Simulation summary

Within r2SCAN, a •As≡Ga2Al dangling bond with an added F, near the Al2O3/GaAs(001) interface with As termination (in GaAs, 1.0 Å from the lower As-terminated GaAs(001)/Al2O3 interface (no. 2)) (remark: one site in one model; shallow levels aren't counted; a lower structure may be missing; the passivant doesn't stay bonded at the defect; includes a wider rearrangement of the stack; the defect moves or rebonds away from this site) is found to have a stable charge state q at E_F = E_V (GaAs) of -1 e and a thermodynamically stable charge state at E_F = E_CBM in GaAs of -2 e.